Calculated properties

r2SCAN+rVV10 gives Cs2 Np1 Pt3 S6 (Fmmm) a Np-projected spin moment magnitude from a calculation with spin-orbit coupling of 2.74 μB.

r2SCAN+rVV10 gives Cl6 Hg2 Pa1 Tl1 (Fm-3m) an average QTAIM atomic volume of Tl of 31.5 Å^3, an average QTAIM atomic volume of Hg of 49.3 Å^3, an average QTAIM atomic volume of Pa of 17.5 Å^3 and an average QTAIM atomic volume of Cl of 34.3 Å^3.

DFT-r2SCAN predicts that Nb1 Rh2 Sc1 (P4/mmm) has a color coordinate L* of 80, an a* value of 0.00, a b* (CIELAB color) of 8 and a CIE 1976 a,b chroma of 8.

DFT-HSE06 predicts that GdCrTeO6 (P-31c) has a calculated minimum direct band gap of 4.55 eV and a calculated E<sub>g</sub> (with SOC) of 4.51 eV.

DFT-r2SCAN predicts that MgCu4Ag (F-43m) has an electric field gradient V<sub>zz</sub> at Mg of 0.00 ×10²¹ V/m², an electric field gradient V<sub>zz</sub> at Cu of -5.74 ×10²¹ V/m², a η<sub>Q</sub>(Cu) of 0.00, an abs(C<sub>Q</sub>) for Cu of 30.6 MHz, a highest nuclear quadrupole resonance frequency of copper of 15.3 MHz and an electric field gradient V<sub>zz</sub> at Ag of 0.00 ×10²¹ V/m².

DFT-r2SCAN predicts that Au2 Ga1 Y1 Zn2 (P-3m1) has a Drude plasma energy ħΩ_p of 5.75 eV, an RMS Fermi velocity of 8.18 ×10⁵ m/s, a λ × ρ<sub>0</sub> of 13.0 ×10⁻¹⁶ Ω m², a minimum plasma frequency of 5.50 eV, a largest principal plasma frequency of 5.87 eV and a resistivity scaling figure of merit ρλ for the best axis of 12.7 ×10⁻¹⁶ Ω m².

DFT-r2SCAN predicts that Hf3 N8 Nb1 Zr3 (R-3m) has an absorptive part of the interband relative permittivity at 3 eV of 5.9 and an absorptive part of the interband relative permittivity at 5 eV of 3.8.

r2SCAN+rVV10 gives C<sub>10</sub>H<sub>10</sub>Cu<sub>3</sub>N<sub>4</sub>O<sub>12</sub> (P2<sub>1</sub>/c) a number of electrons in occupied 2p states per N atom of 3.4, a normalized first moment of the occupied N 2p projected density of states about the VBM of -4.82 eV, a number of electrons in occupied 1s states per H atom of 0.4 and a normalized first moment of the occupied H 1s projected density of states about the VBM of -7.16 eV.